With r²SCAN, we obtain for an O atom (of a hydroxyl; neighbours Zn at 2.02 Å (which has 4 O), Ga at 2.16 Å (5 O), In at 2.32 Å (6 O); H at 0.991 Å; 0.99 Å from the defect) at interstitial H (charge +1; as a hydroxyl; nearest metals Zn at 2.4 Å, Zn at 2.5 Å, In at 2.6 Å, Ga at 2.9 Å and In at 3.0 Å) in amorphous InGaZnO4 (cooled at 3 K/ps) (remark: not checked against measurements; a learned potential made the glass; includes a lasting rearrangement of the glass; without the cell's charged background, about 0.2 eV higher per unit of positive charge; with the core hole its sign may differ) an initial-state ΔBE(O 1s) vs. the O mean in the defect-free film of 0.67 eV and an initial-state O 1s core-level binding energy shift relative to the same atom in the defect-free structure of 0.69 eV.